{"compound": "FeAl3O6", "space_group": "Pc", "method": "r²SCAN+U", "theoretical density [g/cm^3]": 4.34, "energy relative to competing phases [meV atom⁻¹]": 26}
{"compound": "NaRuO₂", "space_group": "Fd-3m, cubic", "method": "r²SCAN", "theoretical density [g/cm^3]": 6.09, "energy relative to competing phases [meV atom⁻¹]": 78, "cohesive energy of the solid [eV atom⁻¹]": 4.56, "total DOS at the Fermi energy [per eV per atom]": 0.32}
{"compound": "Ba₂FeO₃", "space_group": "Pnma, orthorhombic", "method": "r²SCAN+U", "theoretical density [g/cm^3]": 6.00, "energy relative to competing phases [meV atom⁻¹]": 58}
{"compound": "CsTc₃Te₃", "space_group": "P6₃/m, hexagonal", "method": "r²SCAN+rVV10", "theoretical density [g/cm^3]": 6.77, "energy relative to competing phases [meV atom⁻¹]": 25, "cohesive energy of the solid [eV atom⁻¹]": 4.47, "total DOS at the Fermi energy [per eV per atom]": 0.28}
{"compound": "Ba2SrBN3", "space_group": "P4/mmm", "method": "r²SCAN+rVV10", "theoretical density [g/cm^3]": 5.04, "energy relative to competing phases [meV atom⁻¹]": 5, "cohesive energy of the solid [eV atom⁻¹]": 4.96}
{"compound": "S4O7F8", "space_group": "P1", "method": "r²SCAN+D4", "theoretical density [g/cm^3]": 2.38}
{"compound": "Li₂FeO₃", "space_group": "P2₁/c, monoclinic", "method": "r²SCAN+U", "theoretical density [g/cm^3]": 3.88, "energy relative to competing phases [meV atom⁻¹]": -1}
{"compound": "LiIrF₄", "space_group": "P2₁2₁2, orthorhombic", "method": "r²SCAN+U", "theoretical density [g/cm^3]": 6.77, "energy relative to competing phases [meV atom⁻¹]": 50}
{"compound": "K₂Ba₃S₆", "space_group": "Pmm2, orthorhombic", "method": "r²SCAN+rVV10", "theoretical density [g/cm^3]": 3.38, "energy relative to competing phases [meV atom⁻¹]": 38, "cohesive energy of the solid [eV atom⁻¹]": 4.19}
{"compound": "Ag₂HgTiF₆", "space_group": "P-31m, trigonal", "method": "r²SCAN+U", "theoretical density [g/cm^3]": 6.76}
{"compound": "cesium hexafluoroplatinate(IV)", "space_group": "P-3m1, trigonal", "method": "GGA-PBE", "theoretical density [g/cm^3]": 5.20, "energy relative to competing phases [meV atom⁻¹]": 12, "cohesive energy of the solid [eV atom⁻¹]": 3.73}
{"compound": "iron(III) oxybromide", "space_group": "Pmmn, orthorhombic", "method": "r²SCAN+rVV10", "theoretical density [g/cm^3]": 4.73, "energy relative to competing phases [meV atom⁻¹]": 18, "cohesive energy of the solid [eV atom⁻¹]": 4.33}
{"compound": "Sr₂Zn₂SnN₄", "space_group": "R-3m, rhombohedral", "method": "r²SCAN+rVV10", "theoretical density [g/cm^3]": 6.46, "energy relative to competing phases [meV atom⁻¹]": 20, "cohesive energy of the solid [eV atom⁻¹]": 3.81}
{"compound": "IrSb₂", "space_group": "P2₁/c, monoclinic", "method": "r²SCAN", "theoretical density [g/cm^3]": 10.78, "energy relative to competing phases [meV atom⁻¹]": -76, "cohesive energy of the solid [eV atom⁻¹]": 4.51, "expt.": "density 11.17 g/cm³ (arsenopyrite, 298 K)"}
{"compound": "BiNiReO6", "space_group": "P312", "method": "r²SCAN+U", "theoretical density [g/cm^3]": 8.05, "energy relative to competing phases [meV atom⁻¹]": 74}
{"compound": "Li₂Ca", "space_group": "I4/mmm, tetragonal", "method": "r²SCAN", "theoretical density [g/cm^3]": 1.05, "energy relative to competing phases [meV atom⁻¹]": 31, "cohesive energy of the solid [eV atom⁻¹]": 1.74, "total DOS at the Fermi energy [per eV per atom]": 0.69}
{"compound": "Ag₃S₈", "space_group": "R-3, rhombohedral", "method": "GGA-PBE", "theoretical density [g/cm^3]": 4.11, "energy relative to competing phases [meV atom⁻¹]": 111, "cohesive energy of the solid [eV atom⁻¹]": 2.83, "total DOS at the Fermi energy [per eV per atom]": 0.73}
{"compound": "BaCrSeS", "space_group": "P2₁/m, monoclinic", "method": "GGA-PBE", "theoretical density [g/cm^3]": 4.62, "energy relative to competing phases [meV atom⁻¹]": 87, "cohesive energy of the solid [eV atom⁻¹]": 4.18}
{"compound": "Li₂Mg₅Ni₃O₁₀", "space_group": "P-1, triclinic", "method": "r²SCAN", "theoretical density [g/cm^3]": 4.42, "energy relative to competing phases [meV atom⁻¹]": 37, "cohesive energy of the solid [eV atom⁻¹]": 4.90, "total DOS at the Fermi energy [per eV per atom]": 0.26}
{"compound": "lithium nickelate", "space_group": "P2₁/c, monoclinic", "method": "r²SCAN", "theoretical density [g/cm^3]": 4.86, "energy relative to competing phases [meV atom⁻¹]": -7, "cohesive energy of the solid [eV atom⁻¹]": 4.53, "expt.": "LiNiO2 (rhombohedral CsCl2I type, R-3m): density 4.81 g/cm³"}
{"compound": "TlLuSI₂", "space_group": "Pnma, orthorhombic", "method": "GGA-PBE", "theoretical density [g/cm^3]": 6.18, "energy relative to competing phases [meV atom⁻¹]": 43, "cohesive energy of the solid [eV atom⁻¹]": 3.66}
{"compound": "CaEuNH", "space_group": "R3m, rhombohedral", "method": "r²SCAN", "theoretical density [g/cm^3]": 5.14, "energy relative to competing phases [meV atom⁻¹]": 12, "cohesive energy of the solid [eV atom⁻¹]": 3.78}
{"compound": "HfRuSb", "space_group": "P-62m, hexagonal", "method": "r²SCAN", "theoretical density [g/cm^3]": 11.97, "energy relative to competing phases [meV atom⁻¹]": 165, "cohesive energy of the solid [eV atom⁻¹]": 5.56, "total DOS at the Fermi energy [per eV per atom]": 0.59}
{"compound": "Nb₄ReN₃H₂", "space_group": "P-6m2, hexagonal", "method": "r²SCAN", "theoretical density [g/cm^3]": 9.90, "energy relative to competing phases [meV atom⁻¹]": 71, "cohesive energy of the solid [eV atom⁻¹]": 6.04, "total DOS at the Fermi energy [per eV per atom]": 0.28}
{"compound": "Cs₂AgCuF₆", "space_group": "Fm-3m, cubic", "method": "r²SCAN", "theoretical density [g/cm^3]": 5.61, "cohesive energy of the solid [eV atom⁻¹]": 3.58}
{"compound": "Ca₂H₃Br", "space_group": "P-3m1, trigonal", "method": "r²SCAN+rVV10", "theoretical density [g/cm^3]": 3.06, "energy relative to competing phases [meV atom⁻¹]": 9, "cohesive energy of the solid [eV atom⁻¹]": 3.27}
{"compound": "Li₅AuO₄", "space_group": "C2/m, monoclinic", "method": "r²SCAN", "theoretical density [g/cm^3]": 4.85, "energy relative to competing phases [meV atom⁻¹]": -17, "cohesive energy of the solid [eV atom⁻¹]": 3.93}
{"compound": "ScMn₂P₂", "space_group": "I4/mmm, tetragonal", "method": "GGA-PBE", "theoretical density [g/cm^3]": 5.37, "energy relative to competing phases [meV atom⁻¹]": 42, "cohesive energy of the solid [eV atom⁻¹]": 4.67, "total DOS at the Fermi energy [per eV per atom]": 0.53}
{"compound": "tungsten(VI) oxytetrachloride", "space_group": "I4, tetragonal", "method": "r²SCAN+rVV10", "theoretical density [g/cm^3]": 4.09, "energy relative to competing phases [meV atom⁻¹]": -37, "cohesive energy of the solid [eV atom⁻¹]": 4.19, "expt.": "density 3.971 g/cm³ (tetragonal, X-ray density)"}
{"compound": "LaMgSnH", "space_group": "P-6m2, hexagonal", "method": "GGA-PBE", "theoretical density [g/cm^3]": 5.50, "energy relative to competing phases [meV atom⁻¹]": -15, "cohesive energy of the solid [eV atom⁻¹]": 3.37}
{"compound": "Li₃CuMo₂O₈", "space_group": "R-3m, rhombohedral", "method": "r²SCAN", "theoretical density [g/cm^3]": 4.45, "energy relative to competing phases [meV atom⁻¹]": 35, "cohesive energy of the solid [eV atom⁻¹]": 5.10}
{"compound": "LaAuGe", "space_group": "P6₃/mmc, hexagonal", "method": "GGA-PBE", "theoretical density [g/cm^3]": 9.32, "energy relative to competing phases [meV atom⁻¹]": 7, "cohesive energy of the solid [eV atom⁻¹]": 4.55, "total DOS at the Fermi energy [per eV per atom]": 0.30}